DFT results

Formula  System  Functional  Remark  Free energy of activation ΔG<sub>act</sub> (25 °C, max. rise from reactants or any prior minimum) [kJ/mol]
aqueous hydrolysis of the silicon model compound Si(SiH<sub>3</sub>)(OH)<sub>2</sub>-SiH<sub>3</sub> at the Si-Si bond  associative mechanism in pure water, 4 extra explicit H2O, alternative to the lowest-energy path found  PBE0-D3(BJ)/SMD//B3LYP-D4  this method missed its lab check  85.8